Compound  Symmetry  Case  Functional  Remark  MFP at the 50% point of the phonon thermal conductivity accumulation function [nm]
indium gallium zinc oxide (ZnInGaO4)  R3m  substitutional Ta impurity at the Zn site, single-mode RTA at T = 300 K, ordered approximant, net defect charge +3 e, 1×10²⁶ defects/m³, e-ph scattering omitted  r2SCAN + T-matrix and Boltzmann transport  this method missed its lab check on dopants that give free carriers; the defect's scattering is probably a little low; the real, disordered material conducts heat much less well  250